r²SCAN+rVV10 predicts that a shorted FeCAP made of (001)-oriented Pca21 Hf0.5Zr0.5O2 and (111)-oriented, nitrogen-terminated TiN electrodes (8 cation planes thick, ordered alloy, rock-salt TiN strained to fit the film, abrupt single-domain model, polarization counted from cubic fluorite, with 1/2 O added and 1/2 H added for each outermost cation at its top interface, polarized away from the top interface, at the interface that the polarization points away from) (remark: not checked against measurements; an electrode reconstructed; the film reconstructed here) has a distance from the film's outermost cations to the electrode's first plane of 3.57 Å, a buckling of the electrode's first plane of 0.44 Å, a Bader charge of the nearer half of the electrode of 5.21 e/nm², a mean Bader charge of the film's outermost H of 0.48 e, a mean Bader charge of the film's outermost O of -1.30 e and a greatest height of the film's H beyond its outermost cations of 2.73 Å.

PBEsol predicts that perovskite PbTiO3 with 2 Zr for Ti in 8 formula units (one quasi-random cell, stress-free, space group P4mm, pseudocubic axes a ≤ b ≤ c) (remark: the same calculation in PBEsol on the r2SCAN+rVV10 structure missed its lab check; functionals give different forms of the perovskite cell) has an optical permittivity along a of 6.87, an optical permittivity along b of 6.87 and an optical permittivity along c of 6.41.

RPBE//r²SCAN+rVV10 predicts that the removal of one surface atom as Ge(g) on initially clean Ge(100)-p(2×2) with buckled dimers after adsorption of 0.8 S atoms per nm² (1.28 nm² supercell) (remark: not checked against measurements; an upper bound) has a removal energy (at the easiest site found, with any ligands taken from the surface) of 3.12 eV.

transition-state theory on RPBE with PBEsol's prefactor predicts that an isolated Ge adatom on Rh(111) (remark: the same calculation in r2SCAN+rVV10 missed its lab check on barriers) has a rate per path of hopping in the easiest direction (25 °C) of 1.5e+09 s⁻¹, a rate per path of hopping in the easiest direction (100 °C) of 6.9e+09 s⁻¹, a rate per path of hopping in the easiest direction (250 °C) of 3.8e+10 s⁻¹ and a rate per path of hopping in the easiest direction (400 °C) of 9.7e+10 s⁻¹.

rev-vdW-DF2 predicts that Ag_6 adsorbed on pristine rutile TiO2(110) (unreacted with the surface) (remark: the same calculation in r2SCAN+rVV10 missed its lab check; depends on the slab's thickness) has an energy of the heaped or upright form less the flat-lying form of -0.27 eV.

LAK on r²SCAN geometries gives an H atom (neighbours In at 1.77 Å (which has 5 O); nearest O at 2.64 and 2.72 Å) at an O vacancy holding one H (charge -1; as H on metal; the missing O was bonded to 2 In, 1 Ga and 1 Zn; nearest metals Zn at 2.0 Å, In at 2.2 Å, In at 2.3 Å, Ga at 2.5 Å and Ga at 3.3 Å) in amorphous In-Ga-Zn oxide (In:Ga:Zn = 4:1:1) (remark: such values missed their lab check, which had only other elements; a learned potential made the glass; it may ionize in a larger cell; metals trap two of the electrons, and in HSE06 such forms are almost never as stable as charge +1) a quadrupole coupling C_Q of ²H of 0.059 MHz and a field-gradient asymmetry η of 0.01.

r²SCAN on HSE06 geometries gives the (S_{O} + Al_{Hf}) complex in monoclinic HfO2 in P2_1/c, #14 (charge 0, spin 1/2, on the O site with 3 Hf at a mean 2.08 Å, about C1 symmetry, nucleus: Hf with 7 O at 2.08 to 2.24 Å and 1 S at 3.02 Å, 3.02 Å from the atom with the most spin) (remark: this charge is never the stable one) a net spin on the atom (in its Voronoi cell) of -0.007 electrons.

r²SCAN+rVV10 gives the etch reaction BaF2(s) + 2 C2H6(g) → Ba(C2H5)2(g) + 2 HF(g) of solid BaF2 in Fm-3m an overall reaction energy per atom removed of 9.87 eV.

PBEsol at r²SCAN's lattice predicts that the (P_{In} + P_{In}) complex in zinc-blende InP in F-43m, #216 (defect charge 0, C1 point symmetry) (remark: further local modes may be missing) has a mean distance from P to 2 P neighbours (for the defect's P with the shorter distance to its nearest P, 64-site cell, one k-point) of 2.231 Å and a mean distance from P to 3 P neighbours (for the defect's P with the longer distance to its nearest P, 64-site cell, one k-point) of 2.299 Å.

LAK on r²SCAN geometries gives an In atom (bonded to 4 O at 2.04 to 2.14 Å) in amorphous In-Ga-Zn oxide (In:Ga:Zn = 1:4:1) (defect-free, quenched sample 8) (remark: such values missed their lab check, which had only other elements; a learned potential made the glass) a quadrupole coupling C_Q of ¹¹⁵In of -207 MHz.

G0W0@ωB97X-D3(BJ)//ωB97X-D3(BJ) gives gaseous AlMe2(hmds) (name: (bis(trimethylsilyl)amido)dimethylaluminium) (remark: not checked against measurements) a binding energy of occupied level 8 (counted from the highest, with levels of like energy grouped) of 13.5 eV, a binding energy of occupied level 9 (counted from the highest, with levels of like energy grouped) of 13.8 eV, a binding energy of occupied level 10 (counted from the highest, with levels of like energy grouped) of 14.2 eV, a binding energy of occupied level 11 (counted from the highest, with levels of like energy grouped) of 14.6 eV, a binding energy of occupied level 12 (counted from the highest, with levels of like energy grouped) of 15.2 eV and a binding energy of occupied level 13 (counted from the highest, with levels of like energy grouped) of 16.4 eV.

PBEsol on rescaled r²SCAN geometries predicts that a suspended (112)-oriented film, 1.22 nm in thickness, of Pt2Si in I4/mmm, #139 (6-monolayer film, J ∥ [11-1], 300 K) (remark: not checked against measurements) has a ballistic conductance per width of 8.61 G₀/nm, a ballistic conductance per cross-sectional area of 0.548 ×10¹⁵ S/m², a ratio to the bulk's ballistic conductance per area of 0.674 and a ratio to the bulk's conductivity (at the same constant relaxation time) of 0.541.